Within HSE06 on r2SCAN geometries, the recoil ejection of H from the surface of Si(110), with one H on each top Si atom, then modified (added HCl: 0.8 per nm²) (kick along the outward normal to the H atom, which has 1 H-Si bond to the surface and is outermost, 1.25 nm² cell at 0 K) (remark: the same calculation in r2SCAN missed its lab check on differences between elements' cohesive energies) is found to have a single-point removal energy of neutral H with no geometry optimization of 3.63 eV. The band of the O-H stretch of hydrogen-bonded OH bonded to two Al and Hf (2 modes per cell) at the reacting site before the step O-H* + O-Hf(OH)3* → (O)2Hf(OH)2* + H2O (earlier: HfCl4 binds at O-H and loses Cl as HCl, then H2O replaces the grafted group's Cl with OH, releasing HCl (three times)) on hydroxylated α-Al2O3(0001), with 15.3 bridging OH per nm² (1.4 nm² cell) was studied in rev-vdW-DF2 (remark: not checked against measurements), where its out-of-plane IR intensity per cell equals 3.3 km/mol. Within rev-vdW-DF2, the band of the up-and-down vibration of H bonded to three Rh (one mode per cell) at the reacting site after the step H2O → OH* + H* (H2O dissociates at a bond to H) on bare Rh(111) surface (1.0 nm² supercell) (remark: not checked against measurements; the product may have lower forms) is found to have an out-of-plane IR intensity per cell of 0.2 km/mol. An In atom (bonded to 6 O at 2.06 to 2.37 Å) (the lower in coupling of 2 such) in non-crystalline In-Ga oxide of metal composition In:Ga = 2:1 (no defects, quench #4) was studied in HSE06 on r2SCAN geometries (remark: such values missed their lab check, which had only other elements; a learned potential made the glass), where its ¹¹⁵In NMR quadrupolar coupling parameter C_Q equals -194 MHz. Within r2SCAN-D4/SMD//B3LYP-D4, the aqueous GeH2(SiH3)-SiH3 + HF reaction (Ge–Si cleavage, SiGe cluster model) (6 more waters included explicitly, 1 mol dm⁻³ etchant, proceeds directly with no adduct) (remark: this method missed its lab check; ωB97M-V's barriers for Ge and SiGe are far above those from measured etch rates) is found to have an effective activation Gibbs energy at 25 °C (maximum rise above the lowest preceding minimum, reactants included) of 165.3 kJ mol⁻¹ and a base-10 logarithm of the per-bond Eyring rate in s⁻¹ at 25 °C and an etchant concentration of 1 mol L⁻¹ of -16.2. Within HSE06-D3(BJ)//r2SCAN+rVV10, a neutral P atom on As's site in clean InAs(111)B-2×2 (1.92 nm² cell) (remark: r2SCAN+rVV10 missed its lab check) is found to have an energy of the substituent replacing an adatom relative to layer 5 (negative if favourable) of 0.11 eV, a segregation energy from the fifth atomic layer to an adatom-bearing site in the top atomic layer (negative if favorable) of 0.01 eV, a surface segregation energy from the fifth atomic layer to a threefold site (negative if favourable) of 0.17 eV and an energy change on moving the solute from the fifth to the third atomic layer (negative if favourable) of -0.07 eV. Within DLPNO-CCSD(T)/CBS//B3LYP-D4 plus ωB97M-V/SMD solvation, the aqueous cleavage of the Si-H bond of SiH3-H by F⁻ with NH4⁺ (3 further explicit waters, etchant at 1 mol/L, its parts already together, associative path) (remark: this method missed its lab check; the change with temperature is unreliable) is found to have a per-bond log10 TST rate (rate in s⁻¹) for 1 M preassociated etchant at T = 80 °C of -1.9. Within HSE06 at r2SCAN's lattice, an Al–Cu defect pair (Al(Zn)–Cu(Zn)) in zinc oxide ZnO (charge state +1, Cs symmetry) is found to have an interatomic distance d_Al–O from the defect Al, averaged over 4 adjacent O atoms of 1.787 Å. An O atom (bonded to 4 In at 2.06 to 2.24 Å) in non-crystalline In-Ga oxide of metal composition In:Ga = 3:1 (no defects, quench #7) was studied in r2SCAN meta-GGA (remark: such values missed their lab check; a learned potential made the glass), where its ¹⁷O C_Q equals -2.10 MHz and its EFG tensor asymmetry equals 0.53. Within r2SCAN meta-GGA, an O atom (bonded to 3 Ga; 2.65 Å from the defect) at an O vacancy (charge 0; the missing O was bonded to 2 Ga and 1 Zn; nearest metals Zn at 1.6 Å, Ga at 1.7 Å, Ga at 2.4 Å, Ga at 3.1 Å and Ga at 3.2 Å) in non-crystalline Ga-Zn oxide of metal composition Ga:Zn = 2:1 (remark: such values missed their lab check; a learned potential made the glass) is found to have a ¹⁷O C_Q of 6.78 MHz and an EFG tensor asymmetry of 0.25. Within HSE06 hybrid DFT, Ba on Hf's site next to W on Hf's site in monoclinic HfO2 in P21/c (charge -2, spin 1, about C1 symmetry, nucleus: O with 1 W at 1.97 Å, 1 Hf at 2.01 Å and 1 Ba at 2.56 Å, 1.97 Å from the atom with the most spin) is found to have a principal component of A(¹⁷O) with the smallest absolute value of 1.88 MHz, an intermediate-magnitude principal value of the ¹⁷O hyperfine tensor of -4.72 MHz, a ¹⁷O A-tensor eigenvalue of largest magnitude of 5.76 MHz and a core contribution to the ¹⁷O Fermi contact term of 1.77 MHz. Within HSE06 hybrid DFT, O interstitial near the amorphous ZrO2/amorphous Al2O3 interface (2.7 Å into amorphous Al2O3 from interface 1, bonded to 1 Al + 1 O at charge +2 and to 2 Al + 1 Zr at charge -2) (remark: one site in one model; this method missed its lab check) is found to have a +2/0 trap level above the valence band edge of amorphous ZrO2 of 1.35 eV, an E_CBM(a-ZrO2) − ε(+2/0) of 3.71 eV, a +2/0 trap level above the valence band edge of amorphous Al2O3 of 1.31 eV and an E_CBM(a-Al2O3) − ε(+2/0) of 4.13 eV. An O atom (bonded to 3 Ga at 1.87 to 2.15 Å) in amorphous In-Ga oxide (In:Ga = 1:2) (defect-free, quenched sample 7) was studied in r2SCAN meta-GGA (remark: such values missed their lab check; a learned potential made the glass), where its ¹⁷O C_Q equals 4.40 MHz and its EFG tensor asymmetry equals 0.89. the reaction Zr(MeCp)2(CH3)* → Zr(MeCp)2* + CH3* on Si-terminated ZrSi2(021) (axes c < a < b) was studied in RPBE//rev-vdW-DF2 (remark: the barrier may be too low, as DFT didn't follow the whole path), where its intrinsic activation energy of the surface step, from the adsorbed reactant equals 0.43 eV. Within r2SCAN+rVV10, the reaction Sc-O + HF → Sc-F + H-O of one molecule with one Sc-O bond in Sc2O3 glass (2.11 Å bond (low-product choice), Sc attacked with 6 O neighbours, leaving O with 4 Sc neighbours at 101°, 104° and 113° to the bond) (remark: this method missed its lab check on reaction energies; a learned potential made the glass; other bonds change too; the search is unsure in glasses with a metal; the molecule falls apart with no barrier; the attacked bond doesn't fully break) is found to have a ΔEr with respect to the isolated gas molecule and the empty glass host (exothermic if < 0) of -1.97 eV. Within TASK, oxygen vacancy (V_O) in the vicinity of the SiO2/Si(111) interface (z = 0.6 Å into a-SiO2 (z = 0 at interface 1), bonding neighbors: 2 Si) (remark: one site in one model; one charge is only metastable; the same calculation in HSE06 missed its lab check) is found to have an Et − Ev (+2/+1), Si of -0.48 eV, an Et − Ev (+2/0), Si of -0.83 eV and an Et − Ev (+1/0), Si of -1.17 eV. Within HSE06 hybrid DFT, a F–Zn defect pair (F(N)–Zn(Ga)) in gallium nitride GaN (charge 0, spin 1/2, about C1 symmetry, nucleus: Ga with 4 N at 1.94 to 1.95 Å, 3.16 Å from the atom with the most spin) (remark: this charge is never the stable one) is found to have a ⁶⁹Ga quadrupole coupling constant of -2.92 MHz, an asymmetry parameter of the electric-field-gradient (EFG) tensor of 0.63, a N↑ − N↓ in the atom's Voronoi cell of 0.010 electrons, a net s-electron spin within the atom's projector augmented-wave sphere of 0.004 electrons, a PAW-sphere p spin population of the atom of 0.004 electrons and a d contribution to the site's PAW-sphere spin magnetisation of 0.002 electrons. Within r2SCAN meta-GGA, an O atom (bonded to 3 In and 1 Zn at 1.97 to 2.36 Å) in amorphous In-Zn oxide (In:Zn = 1:3) (defect-free, quenched sample 7) (remark: such values missed their lab check; a learned potential made the glass) is found to have a ¹⁷O C_Q of 4.10 MHz and an EFG tensor asymmetry of 0.38. Cleavage on the (110) plane of aluminum antimonide AlSb in F-43m (interlayer spacing 2.18 Å at the cut, mixed Al/Sb termination on both faces) was studied in PBEsol on rescaled r2SCAN geometries (remark: not checked against measurements), where its relaxed cleavage energy (sum over both faces, 1×1 cell) equals 1.267 J m⁻², its sum of the unrelaxed surface energies of the two cleavage faces (γ1 + γ2) equals 2.09 J m⁻² and its peak cohesive stress in unrelaxed cleavage, approximated by the stress at r2SCAN's peak-stress opening equals 12.6 GPa. Within DD-r2SCAN, the H interstitial in cuprite (Cu2O) (spin state with total moment 0 μB for defect charge +1 and 1 μB for defect charge 0, metastable form of the defect at charge 0) (remark: such values missed their lab check) is found to have a vertical photoionization energy for electron emission from charge state 0 of 1.54 eV and a vertical emission energy for radiative hole capture at charge state 0 of 0.60 eV. Within r2SCAN molecular dynamics, one impact of a neutral 25 eV Ar atom on initially bare TiN(100), after adding 8.4 Cl per nm² (normal-incidence trajectory aimed 0.1 Å off the highest atom (Cl), 0.10 Å from Cl at height 2.2 Å above the top and 0.10 Å from top-level Ti, slab at 0 K, depths from the highest host atom, positive downward) (remark: one trajectory, not a mean) is found to have a kinetic energy of the substrate at t = 62.6 fs of 9.03 eV, a kinetic energy of the substrate at t = 85.7 fs of 7.61 eV, a kinetic energy of the substrate at t = 108.1 fs of 11.27 eV, a kinetic energy of the substrate at t = 129.8 fs of 10.93 eV, a kinetic energy of the substrate at t = 170.4 fs of 8.99 eV and a kinetic energy of the substrate at t = 294.2 fs of 7.09 eV. Within optB86b-vdW on r2SCAN geometries, dissolved Pt in vanadium nitride V2N in P-31m (element-rich limits at μi = μi(pure element) or where a vacancy formation energy reaches zero, other compounds neglected) (remark: not checked against measurements) is found to have an activation energy for interstitial diffusion at equilibrium under V-rich conditions, referenced to the most stable site of 3.96 eV and an activation energy for interstitial diffusion at equilibrium under N-rich conditions, referenced to the most stable site of 5.60 eV. Within harmonic transition-state theory on RPBE//rev-vdW-DF2, the reaction AlH2(EtCp)* → AlH(EtCp)* + H* on Al/Ru-terminated RuAl(110) (remark: an adsorbate's ring lies on the surface, and has nearly left its metal) is found to have a log10 of the forward rate coefficient in s⁻¹ at 200 °C of 12.2, a log10 of the forward rate coefficient in s⁻¹ at 300 °C of 12.4 and a log10 of the forward rate coefficient in s⁻¹ at 400 °C of 12.5. The reaction Si-Si + HCl → Si-Cl + H-Si of one molecule with one Si-Si bond in glassy SiO_x at x = 1.5 (Si44O66 structural model) (Si–Si bond of 2.42 Å selected to give a low product energy, with 2 O and 2 Si around the attacked Si and 2 O plus 2 Si on the leaving Si, at angles of 102°, 111° and 117° to the bond) was studied in PBE0-D3(BJ) on r2SCAN+rVV10 geometries (remark: barely checked against measurements; the glass is a bond-switching model; other bonds change too; probably about 0.2 eV too low, to judge by coupled cluster on molecules; the highest of 3 saddles), where its relative TS energy ΔETS (w.r.t. the gas-phase reactant and guest-free glass) equals 1.64 eV and its Ea (from the molecule's lowest state next to the bond) equals 1.80 eV. An O atom (bonded to C and Si) of intact adsorbed Si(OEt)4 on bare W(110) (coverage 0.88 per nm²) was studied in RPBE ΔSCF on r2SCAN+rVV10 geometries (remark: not checked against measurements; partly dissociated, with a bond stretched by over 18%; at best metastable, as a reacted form is lower; the hole is probably overscreened in this small cell), where its core-level O 1s binding-energy shift (relative to O bonded to C and Si in gaseous Si(OEt)4, after adding the adsorbate-free surface's work function) equals -0.52 eV. The etch step CH3F(g) → CH3 (on 2 Cu) + F (on 2 Cu) (CH3F breaking its C-F bond) on bare Cu(110) (1.08 nm² cell) was studied in RPBE//r2SCAN+rVV10 (remark: not checked against measurements; its electronic state is in doubt), where its activation barrier relative to the adsorbed state equals 1.33 eV, its ETS − E_separated reactants equals 1.50 eV, its activation barrier in the reverse direction equals 1.80 eV and its overall activation energy, taken as the largest climb from any state to a later one equals 1.50 eV. the surface step SiH3N(CH3)2* → N(CH3)2* + SiH3* on Si-terminated C54-TiSi2(111) with a preadsorbed I coverage of 5.9 nm⁻² (1.36 nm² surface supercell) was studied in r2SCAN+rVV10//rev-vdW-DF2 (remark: the same calculation in rev-vdW-DF2 missed its lab check on clean surfaces' barriers; an adsorbed state may be short-lived; the layer has a lower arrangement that the search missed; the surface itself rearranges), where its intrinsic activation energy of the surface step, from the adsorbed reactant equals 0.59 eV. the dissociation of adsorbed CH3CH2I into adsorbed C2H5 and I on Mo(110) with 2.3 preadsorbed Cp ligands per nm² (1.75 nm² surface supercell) was studied in rev-vdW-DF2 (remark: this method missed its lab check on clean surfaces' barriers), where its intrinsic activation energy of the surface step, from the adsorbed reactant equals 0.27 eV and its reverse activation energy relative to the separately adsorbed products equals 2.41 eV. A W–Y defect pair (W(Hf)–Y(Zr)) in ordered Hf0.5Zr0.5O2 in Pc (polar orthorhombic phase, Hf and Zr in alternate (001) planes, charge -1, spin 1, about C1 symmetry, nucleus: O with 1 W at 2.10 Å, 2 Zr at 2.15 to 2.30 Å and 1 Hf at 2.22 Å, 2.1 Å from the atom with the most spin) was studied in PBEsol on HSE06 geometries (remark: the sign means little, as η is near 1), where its ¹⁷O quadrupole coupling constant equals -1.46 MHz. Within r2SCAN meta-GGA, ZnTe (F-43m) with 6.25% of the Te atoms replaced by Cl (1.1×10²¹ cm⁻³) (periodic doping with neutral atoms, cell held at the pristine r2SCAN+rVV10 size and shape) (remark: not checked against measurements) is found to have a SOC-induced change in EF − E_CBM (undoped host, rigid-band approximation, same electron concentration) of -0.004 eV. oxygen vacancy (V_O) close to the interface between amorphous ZrO2 and amorphous SiO2 (site in the amorphous SiO2 film, 0.3 Å off interface 2, bonds to 1 silicon and 2 zirconium) was studied in HISS (remark: one site in one model; a metastable level in HSE06; the same calculation in HSE06 missed its lab check), where its +1/0 trap level above the valence band edge of amorphous ZrO2 equals 3.75 eV. An O atom (bonded to 2 Ga and 1 Zn at 1.83 to 1.93 Å) in amorphous indium gallium zinc oxide with an atomic ratio of In:Ga:Zn = 1:3:2 (no defects, quench #6) was studied in HSE06 on r2SCAN geometries (remark: such values missed their lab check; a learned potential made the glass), where its ¹⁷O C_Q equals 5.57 MHz.